Compound; Symmetry; Case; Method; Remark; Result
MgBeMn2Ga4Mo3O16; P3m1; -; HSE06; -; "calculated least direct gap 2.29 eV; calculated band gap with spin-orbit coupling 2.23 eV; density 5.58 g/cm³; energy above competing phases 32 meV/atom"
Ba3Hf2TiS9; P63/mmc; -; r²SCAN; -; calculated least direct gap 0.40 eV
Ba4AgHgGeSb (0001); R3m; -; r²SCAN; may be polar; surface energy 0.47 J/m2
Hg3AlSn2F9 (11-2); C2/m; -; r²SCAN; perhaps lowered by a distortion; surface energy 0.19 J/m2
TlSe-type In0.5Ga0.5Se; I4/mcm; -; HSE06; -; "calculated least direct gap 0.30 eV; calculated band gap with spin-orbit coupling 0.20 eV"
GaAl2N3; Cmc21; -; r²SCAN; -; net magnetic moment 0.00 μB/atom
AgCuB2S4; I-4; -; r2SCAN+rVV10; -; calculated band gap 2.11 eV
wurtzite-derived Mg2SbN3; -; temperature: 300; r²SCAN; -; "lattice thermal conductivity in its best direction at 300 K by the Boltzmann equation in r2SCAN 47.18 W/(m K); mean lattice thermal conductivity with one isotope of each element at 300 K by the Boltzmann equation in r2SCAN 42.57 W/(m K); share of the heat-carrying phonons' scattering that is by four-phonon collisions at 300 K by the Boltzmann equation in r2SCAN 2.4 %; free path beyond which half of the heat is carried at 300 K by the Boltzmann equation in r2SCAN 256.3 nm; lattice thermal conductivity along a at 300 K by the Boltzmann equation in r2SCAN 36.67 W/(m K); lattice thermal conductivity along b at 300 K by the Boltzmann equation in r2SCAN 39.34 W/(m K)"
Ca2AsI; R-3m; -; a photodiode's simulation (drift-diffusion, with HSE06's gap and AMSET on r2SCAN's bands); -; "photodiode bandwidth 1.52 GHz; bandwidth-efficiency product 1.52 GHz; saturation current density 78.7 A/cm²; quantum efficiency at 355 nm 100 %"
CaMg4PdCd; Cmcm; -; r²SCAN; -; volume 22.2 Å³/atom
YW4C4; I4/m; -; r²SCAN; -; formation energy -0.18 eV/atom
LiLuF4; I41/amd; -; HSE06, on the structure from r2SCAN; -; electronic permittivity in HSE06 2.09
chalcopyrite BeCN2 (110); I-42d; -; r2SCAN+rVV10; -; surface energy 2.12 J/m2
V2CrMnSi; P212121; -; Boltzmann equation in r2SCAN; "without scattering by electrons or spins; metallic, and in good metals electrons carry most of the heat; the lattice part leaves out scattering by electrons, so may be too high"; "ratio of the best direction's lattice thermal conductivity to the worst's at 300 K by the Boltzmann equation in r2SCAN 1.23; lattice thermal conductivity in its worst direction at 300 K by the Boltzmann equation in r2SCAN 4.54 W/(m K); mean lattice thermal conductivity in r2SCAN at 300 K 5.1 W/(m K)"
ZnCN2; P42/mmc; -; r2SCAN+rVV10; -; "density 3.44 g/cm³; energy above competing phases 44 meV/atom; cohesive energy 4.87 eV/atom"
HgGe2Si20P6H6; R-3; -; HSE06; -; calculated least direct gap 2.25 eV
Bi3RuO7; P-1; -; HSE06; -; calculated band gap 1.27 eV
LiPt2Cu2; R-3m; -; r²SCAN; -; phonon-limited resistivity at 300 K 4.4 μΩ cm
Ba2AuAs; R-3m; -; HSE06; -; calculated band gap 1.10 eV
V2Mo (102); I4/mmm; -; r²SCAN; -; surface energy 2.88 J/m2
ZnGa2Al3; P-3m1; -; PBEsol; -; "density 4.87 g/cm³; energy above competing phases 23 meV/atom; states at Fermi level 0.38 per eV per atom"
YGeSiH4BrF2; P2/m; -; r2SCAN with independent particles and HSE06's gap; -; "Abbe number 12.9; spread of the onset of absorption between polarisations 1.64 eV; electronic permittivity by independent particles 3.35; limiting solar efficiency of a film 500 nm thick 1.4 %; absorption coefficient at 589 nm 0.00 per μm"
LiAu2Tl; Cmcm; -; r²SCAN; -; formation energy -0.23 eV/atom
ZrCuAl4; I4/mmm; -; r²SCAN; -; "phonon-limited resistivity at 300 K along the best direction 11.32 μΩ cm; ratio of the highest to the lowest resistivity by direction 2.46; phonon-limited resistivity at 77 K by Ziman's formula in r2SCAN 1.60 μΩ cm; rise of the phonon-limited resistivity with temperature at 300 K in r2SCAN 0.387 % per K; Drude lifetime of the electrons at 300 K in r2SCAN 12.7 fs; plasma energy in r2SCAN 5.22 eV"
LiV2O4; Fd-3m; double counting: following, bands: r2scan, kelvin: 600; r2SCAN+DMFT at 600 K; -; "resistivity's change with a tenth of the assumed scattering rate 24 %; paramagnet's electronic thermal conductivity at 600 K by DMFT 2.9 W/(m K)"
CaCo2O4; Pnma; (101) surface, no spin; r2SCAN+rVV10; -; surface energy 2.38 J/m2
AgHg2PO4; Pbam; (110) surface; r²SCAN; -; surface energy 0.43 J/m2
TiMo2Si6; Fmmm; -; r²SCAN; -; net magnetic moment 0.00 μB/atom
ScZr2; R-3m; spin-orbit: if heavy; r²SCAN; -; "logarithmic mean energy of the phonons that couple in r2SCAN, with any correction for spin-orbit coupling 12.9 meV; London penetration depth without defects in r2SCAN, with any correction for spin-orbit coupling 82 nm; coherence length without defects in r2SCAN, with any correction for spin-orbit coupling 21 nm; spread of the superconducting gap over the Fermi surface in r2SCAN, with any correction for spin-orbit coupling 51 %; product of λ and the phonons' mean square energy in r2SCAN, with any correction for spin-orbit coupling 210 meV²"
NaC6; Pmmm; -; r²SCAN; -; "density 2.12 g/cm³; energy above competing phases 32 meV/atom; cohesive energy 6.65 eV/atom; states at Fermi level 0.25 per eV per atom"
Ba3Ca4Ru; C2/m; -; r²SCAN; -; "density 2.96 g/cm³; cohesive energy 2.49 eV/atom; states at Fermi level 0.83 per eV per atom"
Li2MgTa2Nb2O8; P2/m; -; r²SCAN; -; volume 10.2 Å³/atom